Q: What does r²SCAN + T-matrix and Boltzmann transport give for interstitial Cr in 3C-SiC (F-43m) (charge +1, 5 unpaired electrons, no free-carrier scattering, 1e20 defects/cm³) (remark: this method missed its lab check on dopants that give free carriers; the defect's scattering is probably a little low; leaves out scattering by the defect's spin or reorientation; may not be converged in the phonon mesh)?
A: The thermal conductivity (lattice part, 200 K) is 325 W/m·K, the thermal conductivity (lattice part, 400 K) is 173 W/m·K and the thermal conductivity (lattice part, 600 K) is 123 W/m·K.